Task: estimate the HSE06 + spin-orbit coupling result for ZnCdSe (Zn fraction 0.4375)/Zn0.0625Mg0.9375S0.75Se0.25, (001) orientation, at the in-plane lattice constant of InP.
Answer: CBM of Zn0.0625Mg0.9375S0.75Se0.25 relative to Zn0.4375Cd0.5625Se 1.09 eV, VBM of Zn0.4375Cd0.5625Se relative to Zn0.0625Mg0.9375S0.75Se0.25 1.01 eV, calculated band gap E_g of Zn0.4375Cd0.5625Se 1.68 eV and calculated band gap E_g of Zn0.0625Mg0.9375S0.75Se0.25 3.79 eV

Task: estimate the a dielectric-dependent hybrid + spin-orbit coupling result for LaLuO3/SrSnO3, (001) orientation, at the in-plane lattice constant of BaSn0.75Ti0.25O3 (remark: this method failed a lab check: barrier for electrons).
Answer: CBM of SrSnO3 relative to LaLuO3 -3.48 eV

Task: estimate the HSE06 + spin-orbit coupling result for Ge/In0.1875Al0.1875Ga0.625As0.75P0.25, (110) orientation, at the in-plane lattice constant of GaAs (remark: this method failed a lab check: barrier for electrons).
Answer: CBM of In0.1875Al0.1875Ga0.625As0.75P0.25 relative to Ge 0.164 eV

Task: estimate the HSE06 + spin-orbit coupling result for In0.1875Al0.4375Ga0.375As/InGaAs (In fraction 0.3125), (001) orientation, at the in-plane lattice constant of In0.375Al0.625As.
Answer: CBM of In0.3125Ga0.6875As relative to In0.1875Al0.4375Ga0.375As -0.504 eV, VBM of In0.1875Al0.4375Ga0.375As relative to In0.3125Ga0.6875As -0.220 eV, calculated band gap E_g of In0.1875Al0.4375Ga0.375As 1.44 eV and calculated band gap E_g of In0.3125Ga0.6875As 0.719 eV